Task: estimate the DFT (r2SCAN) result for In2NiCa [Cmcm].
Answer: volume per atom 21.3 Å³ per atom

Q: What does hybrid DFT (HSE06) give for Zn3KCs2As3 [P6_3/mcm]?
A: The calculated E_g is 1.12 eV.

Q: What does DFT (r2SCAN) give for MgVSiO4 [Pnma]?
A: The E_f is -2.84 eV/atom.

Q: What does DFT (r2SCAN) give for ZrBa2LiN3 [P4/nmm] (spin polarisation off)?
A: The volume per atom is 17.9 Å³ per atom.

Q: What does DFT (r2SCAN) give for Mn7O12 [P-1]?
A: The crystal density is 4.76 g/cm^3, the E_hull (compound itself excluded from the hull) is 21 meV per atom and the cohesive energy (E_coh) is 5.01 eV/atom.

Task: estimate the DFT (r2SCAN) result for NiCs2Sb2 [I4/mmm].
Answer: E_f -0.35 eV/atom

Task: estimate the r2SCAN+U result for PaMnF7 [Imma].
Answer: largest site-resolved magnetic moment 4.12 Bohr magnetons, magnetic polarization J 0.00 T and energy advantage of parallel spin alignment over the best alternative arrangement -12 meV per magnetic atom

Task: estimate the r2SCAN+U result for MoTa2FeO8 [Imm2].
Answer: net magnetization 0.00 Bohr magnetons per atom

Task: estimate the DFT (r2SCAN) result for LaCoAl3 [I4mm] (no spin).
Answer: rigidity modulus 38 GPa and elastic modulus 100 GPa

Task: estimate the DD-r2SCANH with spin-orbit coupling result for GaInMgTe4 [I-4].
Answer: calculated E_g 2.25 eV

Task: estimate the r2SCAN+rVV10 result for zircon-type LuVO4 [I41/amd].
Answer: net magnetization 0.00 Bohr magnetons per atom

Task: estimate the r2SCAN+U+V (U and V by linear response) result for PdCoLiF6 [Cmmm] (element: Co).
Answer: maximum local magnetic moment (r2SCAN+U+V) 3.16 Bohr magnetons

Task: estimate the DFT (r2SCAN) result for tellurium dioxide [Fdd2].
Answer: E_f -1.04 eV/atom
When TeO2 (P41212) is measured, the formation enthalpy is -322.4 kJ/mol (298 K).

Task: estimate the DFT (r2SCAN) result for Ru3Na6O10 [P1].
Answer: E_hull (compound itself excluded from the hull) 19 meV per atom

Q: What does r2SCAN+U give for thallium manganese chloride [R-3c]?
A: The crystal density is 4.80 g/cm^3 and the E_hull (compound itself excluded from the hull) is 11 meV per atom.
As measured, TlMnCl3 (phase not stated) has a density of 4.74 g/cm³ (297 K, immersion in n-dodecane).

Task: estimate the DFT-PBE result for Cu4TiS4 [I-42m].
Answer: calculated smallest valence-to-conduction band separation at the same k-point 1.71 eV

Q: What does DFT-PBE give for cesium tetrachlorocadmate [P2_1/m]?
A: The crystal density is 3.06 g/cm^3, the E_hull (compound itself excluded from the hull) is 3 meV per atom and the cohesive energy (E_coh) is 2.81 eV/atom.

Task: estimate the hybrid DFT (HSE06) result for Bi3MgCaLi5 [Cm].
Answer: calculated E_g 1.21 eV

Q: What does r2SCAN+U give for CaMn(SeO3)2 [Pc]?
A: The net magnetization is 0.00 Bohr magnetons per atom.

Q: What does DFT (r2SCAN) give for Li3B2O4F [C2/c]?
A: The net magnetization is 0.00 Bohr magnetons per atom.

Task: estimate the vdW-DF3-opt2 result for KRbO [R-3m].
Answer: volume per atom 25.6 Å³ per atom

Q: What does hybrid DFT (HSE06) give for Ba5Te3I4 [C2/m]?
A: The calculated E_g is 3.13 eV.

Q: What does r2SCAN+U, with Yb³⁺ and U = 5 eV give for ytterbium orthophosphate [I4_1/amd] (U: 5, valence: 3)?
A: The E_g (r2SCAN+U, 4f electrons included) is 3.04 eV.

Q: What does DFT (r2SCAN) give for Bi4RhMn4 [P6_3/mmc]?
A: The crystal density is 9.52 g/cm^3, the E_hull (compound itself excluded from the hull) is 120 meV per atom, the cohesive energy (E_coh) is 3.09 eV/atom and the Fermi-level density of states is 0.42 per eV per atom.